Compound; Space group; System; Theory; Remark; Result
rhombohedral ZnSb2Te; R3m, #160; bromine substituting for tellurium (Br_Te), 1 in 7; rVV10; -; computed HOMO-LUMO energy gap ΔEHL 0.000 eV
Ag3SeF2; Immm; (010) surface, 7.7 Å film; r2SCAN+SOC; -; γ_surf 0.4 J m-2
trigonal Ni2Ag2In5Bi; P3m1, #156; -; PBEsol; -; bulk modulus 73 GPa
rhombohedral PbZnTe2; R3m, #160; sheet, 1 layer; rVV10; doubtful; ionisation energy 5.7 eV
monoclinic Sr2Ag; C2/m, #12; (010) facet, 8.6 Å film; r2SCAN; -; work function Φ 2.6 eV
tetragonal Cu8Sb; I4/mmm, #139; neutral boron interstitial defect (B_i), 27-atom cell; r2SCAN+SOC; -; average DOS within approximately ±0.4 eV of the Fermi level 0.297 states/eV per atom
hexagonal Hf3Rh2In3; P-62m, #189; platinum substituting for rhodium (Pt_Rh), 1 in 6; r2SCAN; -; substitutional energy -0.4 eV
ScCo4Sb2; P42/mnm; -; MACE-MPA-0 (machine-learned potential); -; bulk modulus 143 GPa